DFT results

According to r2SCAN+rVV10, the Ti-Mo-Cu compound Ti4Mo3Cu (space group Pmmm) has a formation energy of -0.08 eV per atom.